DFT results

Calculations on an adsorbed Ru monomer on compressively strained Au(111) (3%, biaxial) with transition-state theory on r2SCAN+rVV10 (remark: not checked against measurements) yield a rate per path of hopping in the easiest direction (25 °C) of 4.7e+10 s⁻¹ and a rate per path of hopping in the easiest direction (100 °C) of 1.1e+11 s⁻¹.

Calculations on an isolated Cr adatom on Cu(111) with transition-state theory on PBEsol with r2SCAN+rVV10's prefactor (remark: the same calculation in r2SCAN+rVV10 missed its lab check on barriers; only a scale, as the barrier is under 3 kT) yield a rate per path of hopping in the easiest direction (25 °C) of 5.3e+11 s⁻¹, a rate per path of hopping in the easiest direction (100 °C) of 6.6e+11 s⁻¹, a rate per path of hopping in the easiest direction (250 °C) of 8.4e+11 s⁻¹ and a rate per path of hopping in the easiest direction (400 °C) of 9.6e+11 s⁻¹.

Calculations on an adsorbed Mo monomer on compressively strained Al(111) (3%, biaxial) with transition-state theory on r2SCAN+rVV10 (remark: not checked against measurements; the adatom is metastable, as it's lower once it enters or rearranges the surface; functionals disagree on its spin; the prefactor is assumed, and may be tenfold off) yield a rate per path of hopping in the easiest direction (25 °C) of 2.6e+08 s⁻¹, a rate per path of hopping in the easiest direction (100 °C) of 2.5e+09 s⁻¹, a rate per path of hopping in the easiest direction (250 °C) of 3.5e+10 s⁻¹ and a rate per path of hopping in the easiest direction (400 °C) of 1.6e+11 s⁻¹.

With transition-state theory on PBEsol, we obtain for an isolated Co adatom on V(110) (remark: the same calculation in r2SCAN+rVV10 missed its lab check on barriers; functionals disagree on its spin) a rate per path of hopping in the easiest direction (25 °C) of 2.1e+06 s⁻¹, a rate per path of hopping in the easiest direction (100 °C) of 3.4e+07 s⁻¹, a rate per path of hopping in the easiest direction (250 °C) of 8.2e+08 s⁻¹ and a rate per path of hopping in the easiest direction (400 °C) of 4.8e+09 s⁻¹.

Calculations on a single Pd atom adsorbed on clean TiN(111) with Ti as the outermost layer with transition-state theory on r2SCAN+rVV10 with rev-vdW-DF2's prefactor (remark: this method missed its lab check on barriers; the program warned about an electronic state; the slab's magnetism may be an artefact; only a scale, as the barrier is under 3 kT) yield a rate per path of hopping in the easiest direction (250 °C) of 7.4e+10 s⁻¹ and a rate per path of hopping in the easiest direction (400 °C) of 1.4e+11 s⁻¹.

Calculations on an isolated platinum adatom on the (111) surface of iridium subjected to 1.5% tensile biaxial strain with transition-state theory on r2SCAN+rVV10 (remark: not checked against measurements) yield a rate per path of hopping in the easiest direction (25 °C) of 4.2e+07 s⁻¹, a rate per path of hopping in the easiest direction (100 °C) of 3.5e+08 s⁻¹, a rate per path of hopping in the easiest direction (250 °C) of 4e+09 s⁻¹ and a rate per path of hopping in the easiest direction (400 °C) of 1.5e+10 s⁻¹.

With transition-state theory on RPBE with r2SCAN+rVV10's prefactor, we obtain for an isolated F adatom on Re(0001) (remark: the same calculation in r2SCAN+rVV10 missed its lab check on barriers) a rate per path of hopping in the easiest direction (25 °C) of 3.8e+10 s⁻¹, a rate per path of hopping in the easiest direction (100 °C) of 1.2e+11 s⁻¹ and a rate per path of hopping in the easiest direction (250 °C) of 4.3e+11 s⁻¹.

With transition-state theory on RPBE with PBEsol's prefactor, we obtain for one Ru atom adsorbed on two Ti monolayers grown pseudomorphically on Ta(110) (remark: not checked against measurements; the added element's arrangement is assumed) a rate per path of hopping in the easiest direction (25 °C) of 2.8e+06 s⁻¹, a rate per path of hopping in the easiest direction (100 °C) of 4.6e+07 s⁻¹, a rate per path of hopping in the easiest direction (250 °C) of 1.2e+09 s⁻¹ and a rate per path of hopping in the easiest direction (400 °C) of 6.9e+09 s⁻¹.

With transition-state theory on HSE06//r2SCAN+rVV10 with r2SCAN+rVV10's prefactor, we obtain for H_1 on clean InAs(110) (remark: the same calculation in r2SCAN+rVV10 missed its lab check on barriers) a rate per path of hopping in the easiest direction (25 °C) of 0.0068 s⁻¹, a rate per path of hopping in the easiest direction (100 °C) of 8.3 s⁻¹, a rate per path of hopping in the easiest direction (250 °C) of 29000 s⁻¹ and a rate per path of hopping in the easiest direction (400 °C) of 2.7e+06 s⁻¹.

With transition-state theory on RPBE with r2SCAN+rVV10's prefactor, we obtain for a single W adatom on Ag-substituted Mo(110) (Ag in 1/4 of the top layer) (remark: not checked against measurements; the adatom is metastable, as it's lower once it enters or rearranges the surface; the added element's arrangement is assumed) a rate per path of hopping in the easiest direction (25 °C) of 9.2e-13 s⁻¹, a rate per path of hopping in the easiest direction (100 °C) of 7.5e-08 s⁻¹, a rate per path of hopping in the easiest direction (250 °C) of 0.029 s⁻¹ and a rate per path of hopping in the easiest direction (400 °C) of 37 s⁻¹.

Calculations on a single Zn adatom on monolayer WS2 with transition-state theory on rev-vdW-DF2 with r2SCAN+rVV10's prefactor (remark: the same calculation in r2SCAN+rVV10 missed its lab check on barriers; only a scale, as the barrier is under 3 kT) yield a rate per path of hopping in the easiest direction (25 °C) of 4.4e+11 s⁻¹, a rate per path of hopping in the easiest direction (100 °C) of 4.7e+11 s⁻¹, a rate per path of hopping in the easiest direction (250 °C) of 5.1e+11 s⁻¹ and a rate per path of hopping in the easiest direction (400 °C) of 5.3e+11 s⁻¹.

With transition-state theory on RPBE, we obtain for an isolated Ge adatom on Ni(100) (remark: the same calculation in r2SCAN+rVV10 missed its lab check on barriers) a rate per path of hopping in the easiest direction (25 °C) of 20 s⁻¹, a rate per path of hopping in the easiest direction (100 °C) of 3700 s⁻¹, a rate per path of hopping in the easiest direction (250 °C) of 1.4e+06 s⁻¹ and a rate per path of hopping in the easiest direction (400 °C) of 3.7e+07 s⁻¹.

With transition-state theory on r2SCAN+rVV10, we obtain for an isolated In adatom on Nb(110) (remark: this method missed its lab check on barriers) a rate per path of hopping in the easiest direction (25 °C) of 8.3e+09 s⁻¹ and a rate per path of hopping in the easiest direction (100 °C) of 2.2e+10 s⁻¹.

Calculations on an isolated Ta adatom on Rh(110) with transition-state theory on RPBE with PBEsol's prefactor (remark: the same calculation in r2SCAN+rVV10 missed its lab check on barriers; the adatom is metastable, as it's lower once it enters or rearranges the surface) yield a rate per path of hopping in the easiest direction (25 °C) of 9.3e+06 s⁻¹, a rate per path of hopping in the easiest direction (100 °C) of 1e+08 s⁻¹, a rate per path of hopping in the easiest direction (250 °C) of 1.6e+09 s⁻¹ and a rate per path of hopping in the easiest direction (400 °C) of 7.6e+09 s⁻¹.

Calculations on an isolated P adatom on single-layer MoSe₂ with transition-state theory on HSE06//r2SCAN+rVV10 with r2SCAN+rVV10's prefactor (remark: the same calculation in r2SCAN+rVV10 missed its lab check on barriers) yield a rate per path of hopping in the easiest direction (25 °C) of 13000 s⁻¹, a rate per path of hopping in the easiest direction (100 °C) of 520000 s⁻¹, a rate per path of hopping in the easiest direction (250 °C) of 3.5e+07 s⁻¹ and a rate per path of hopping in the easiest direction (400 °C) of 3.6e+08 s⁻¹.

With transition-state theory on PBEsol with r2SCAN+rVV10's prefactor, we obtain for an isolated Ni adatom on Mg(0001) (remark: the same calculation in r2SCAN+rVV10 missed its lab check on barriers; the adatom is metastable, as it's lower once it enters or rearranges the surface) a rate per path of hopping in the easiest direction (25 °C) of 4.6e+10 s⁻¹ and a rate per path of hopping in the easiest direction (100 °C) of 1e+11 s⁻¹.

With transition-state theory on r2SCAN+rVV10 with RPBE's prefactor, we obtain for a single V adatom on Fe(100) (remark: this method missed its lab check on barriers; functionals disagree on its spin) a rate per path of hopping in the easiest direction (25 °C) of 12000 s⁻¹, a rate per path of hopping in the easiest direction (100 °C) of 590000 s⁻¹, a rate per path of hopping in the easiest direction (250 °C) of 4.8e+07 s⁻¹ and a rate per path of hopping in the easiest direction (400 °C) of 5.6e+08 s⁻¹.

With transition-state theory on r2SCAN+rVV10 with PBEsol's prefactor, we obtain for a single Co adatom on Ru(0001) with Ag in a quarter of its top layer (remark: not checked against measurements; the slab's magnetism may be an artefact; the added element's arrangement is assumed) a rate per path of hopping in the easiest direction (25 °C) of 1.0 s⁻¹, a rate per path of hopping in the easiest direction (100 °C) of 350 s⁻¹, a rate per path of hopping in the easiest direction (250 °C) of 280000 s⁻¹ and a rate per path of hopping in the easiest direction (400 °C) of 1.1e+07 s⁻¹.

Calculations on an isolated Y adatom on Pt(111) with transition-state theory on PBEsol with r2SCAN+rVV10's prefactor (remark: the same calculation in r2SCAN+rVV10 missed its lab check on barriers; only a scale, as the barrier is under 3 kT) yield a rate per path of hopping in the easiest direction (400 °C) of 1.4e+11 s⁻¹.

Calculations on a single Nb adatom on W(110) with transition-state theory on r2SCAN+rVV10 (remark: this method missed its lab check on barriers) yield a rate per path of hopping in the easiest direction (25 °C) of 37 s⁻¹, a rate per path of hopping in the easiest direction (100 °C) of 5100 s⁻¹, a rate per path of hopping in the easiest direction (250 °C) of 1.4e+06 s⁻¹ and a rate per path of hopping in the easiest direction (400 °C) of 3.2e+07 s⁻¹.

With transition-state theory on RPBE with r2SCAN+rVV10's prefactor, we obtain for Co_1 on clean TaC(100) (remark: the same calculation in r2SCAN+rVV10 missed its lab check on barriers; functionals disagree on its spin) a rate per path of hopping in the easiest direction (25 °C) of 4.9e+09 s⁻¹ and a rate per path of hopping in the easiest direction (100 °C) of 1.4e+10 s⁻¹.

With transition-state theory on rev-vdW-DF2 with r2SCAN+rVV10's prefactor, we obtain for a single In adatom on monolayer MoTe2 (remark: the same calculation in r2SCAN+rVV10 missed its lab check on barriers; the program warned about an electronic state) a rate per path of hopping in the easiest direction (25 °C) of 5.6e+10 s⁻¹.

With transition-state theory on rev-vdW-DF2 with r2SCAN+rVV10's prefactor, we obtain for a single Mn adatom on bare MgO(100) (remark: the same calculation in r2SCAN+rVV10 missed its lab check on barriers) a rate per path of hopping in the easiest direction (25 °C) of 6000 s⁻¹, a rate per path of hopping in the easiest direction (100 °C) of 320000 s⁻¹, a rate per path of hopping in the easiest direction (250 °C) of 3e+07 s⁻¹ and a rate per path of hopping in the easiest direction (400 °C) of 3.8e+08 s⁻¹.

Calculations on Sn_1 on clean RuAl(110) with transition-state theory on RPBE with rev-vdW-DF2's prefactor (remark: the same calculation in r2SCAN+rVV10 missed its lab check on barriers) yield a rate per path of hopping in the easiest direction (25 °C) of 73 s⁻¹, a rate per path of hopping in the easiest direction (100 °C) of 11000 s⁻¹, a rate per path of hopping in the easiest direction (250 °C) of 3.1e+06 s⁻¹ and a rate per path of hopping in the easiest direction (400 °C) of 7.1e+07 s⁻¹.

Calculations on Zr_1 on clean AlN(10-10) with transition-state theory on HSE06//r2SCAN+rVV10 with r2SCAN+rVV10's prefactor (remark: the same calculation in r2SCAN+rVV10 missed its lab check on barriers; assumes that the spin changes freely along the path) yield a rate per path of hopping in the easiest direction (25 °C) of 0.0076 s⁻¹, a rate per path of hopping in the easiest direction (100 °C) of 8.0 s⁻¹, a rate per path of hopping in the easiest direction (250 °C) of 22000 s⁻¹ and a rate per path of hopping in the easiest direction (400 °C) of 1.8e+06 s⁻¹.